DFT results

Fe3PtNi2 (Pmma) was studied in HISS, where its net magnetic moment equals 1.89 μB per atom.
A neutral single vacancy (site 2 of 2) in dhcp Al (36-atom supercell) was studied in r²SCAN+D3(BJ) (remark: doubtful), where its density of states within about 0.4 eV of the Fermi level equals 0.350 states/eV per atom.
ZrTi4Ir (C2/m) was studied in HSE, where its calculated band gap equals 0.00 eV.
Ba3CaAu2O4Cl2 (Pm) was studied in GGA-PBEsol, where its formation energy equals -2.11 eV per atom.
A (1 0 1) slab of Ti3CoPd2 (P4/mmm) (10.8 Å thick layer) was studied in EAM (force field), where its surface energy equals 1.75 J/m².
A (0 1 0) slab of IrCu (C2/m) (8.0 Å thick layer) was studied in r²SCAN, where its mean distance to the nearest neighbour equals 2.507 Å, its distance between the film's outermost nuclei equals 6.417 Å and its shortest distance between two atoms equals 2.480 Å.
Within MS-B86bl, a (11-20) slab of Cu2Al3 (P-3m1) (8.2 Å thick layer) (remark: doubtful) is found to have a density of states within about 0.2 eV of the Fermi level of 0.242 states/eV per atom.
Within r²SCAN, MnFe (P-6m2) is found to have a density of states within about 0.2 eV of the Fermi level of 1.111 states/eV per atom and a mean Fermi velocity of 3.547 10⁵ m/s.
A (111)-oriented slab of Rh3Ga (thickness ~13 Å, Pt replacing the outermost Ga atoms) was studied in r²SCAN, where its density of states within about 0.2 eV of the Fermi level equals 1.067 states/eV per atom.
Within r²SCAN+rVV10, the (11-20) surface of TaNiSi (R-3m) (5.8 Å film) is found to have a density of states within about 0.2 eV of the Fermi level of 0.686 states/eV per atom.
The (11-20) surface of CsYMnBr6 (P312) (3.5 Å film) was studied in LDA+U+SOC, where its largest spin moment on one atom equals 4.521 μB and its largest orbital moment on one atom, in size equals 0.008 μB.
Within LDA, a neutral O interstitial in NaHCN2 (Pbcm) (40-atom cell, from the pure elements) (remark: doubtful: it includes the strain energy of another functional's geometry) is found to have a formation energy of -0.94 eV.